{"formula": "ZnO (P63mc) with Re on 2.78% of the Zn sites (1.2×10²¹ cm⁻³)", "case": "periodic array of neutral dopants, at the undoped r2SCAN lattice, site symmetry 1, no spin-orbit coupling", "xc": "TASK on r2SCAN geometries", "remark": "not checked against measurements; another form is close in energy, and other methods may prefer it", "computed mean energy of the second-lowest majority-spin Re d level in the gap (above the valence band edge) [eV]": 1.18, "computed bottom of the second-lowest majority-spin Re d level in the gap (above the valence band edge) [eV]": 0.78, "computed top of the second-lowest majority-spin Re d level in the gap (above the valence band edge) [eV]": 1.33, "filling of the second-lowest majority-spin Re d level in the gap [%]": 100, "share on Re of the second-lowest majority-spin Re d level in the gap [%]": 55}